Computed values

Compound  Symmetry  Case  Theory  Remark  WF [eV]  expt.
HfTiSe3Te  Pm  two-dimensional (2D) nanosheet, number of layers: 2  r2SCAN+D3(BJ)  doubtful  5.1  -
YPt2Al  P63/mmc  (10-10) surface, 11.2 Å film  GGA-PBEsol  -  3.8  -
HfAgZn  -  slab model of the (100) surface, roughly 8 angstroms thick, using the ordered phase's crystallographic axes  vdW-DF2  -  4.2  -
SrGa2Al  Pnma  (001) surface, 17.2 Å film  r2SCAN+SOC  -  3.5  -
Ta3Ni2  I4/mmm  (110) facet, t_film = 8.9 Å  HSEsol  -  4.8  -
Ti2Mo3Si4  P21/c  (010) surface, 13.2 Å film  HSE12s+SOC  -  4.0  -
RuAl2  Fddd  (001) surface, 4.4 Å film  rSCAN  doubtful  4.6  -
ZrSi2  Cmcm  (100) surface, 7.3 Å film  GGA-PBEsol  -  4.5  ZrSi2 (Cmcm): work function 3.8 eV (298 K)
InAuZrTe3  Cmcm  (010) facet, t_film = 14.9 Å  r²SCAN  -  4.1  -
Mg3Ga  Pm-3m  (111) facet, t_film = 12.5 Å  HSE  -  3.8  -
CaY3  -  (0001) film, about 11 Å thick ({0001} on the underlying hexagonal axes), with La for the outermost Ca  SG4  -  3.3  -
Zr4CuAs  P4/mcc  (101) facet, t_film = 8.3 Å  HSE  -  3.5  -
TiMnSe4  C2/m  two-dimensional (2D) nanosheet, layer count 1  rev-vdW-DF2  -  5.4  -
ScBN2  C2/m  (001) facet, t_film = 14.6 Å  GGA-PBEsol  -  4.4  -
ScCuGa2  Cmcm  (010) surface, 9.6 Å film  HSE  -  3.7  -
Nb5WMo4  P4/mmm  (101) facet, t_film = 6.3 Å  GGA-PBEsol  -  3.8  -